First-principles data

RbKBaCu (P-3m1, #164), spin-orbit: if heavy; DFT-r2SCAN; r2SCAN logarithmically averaged phonon energy ħω_log, with the spin-orbit coupling correction if any 6.8 meV; twice the first moment of the Eliashberg function α²F(ω) 15 meV²